Calculated properties

## reduced-density amorphous InGaZnO4 (ρ = 5.24 g cm⁻³), O atom (bonded to 1 In, 1 Ga and 1 Zn; 3.90 Å from the defect) at interstitial H (charge -1; as a hydroxyl; nearest metals Zn at 2.4 Å, Ga at 2.6 Å, In at 2.6 Å, In at 2.7 Å and Ga at 2.9 Å)
LAK on r2SCAN geometries results
remark: such values missed their lab check; a learned potential made the glass; metals trap two of the electrons, and in HSE06 such forms are almost never as stable as charge +1
C_Q (e²qQ/h) of ¹⁷O: 4.15 MHz